DFT results

bismuth copper sulfide (BiCu3S4) [Pmn2_1]
functional: r2SCAN meta-GGA
shear modulus: 16 GPa
Young's modulus: 46 GPa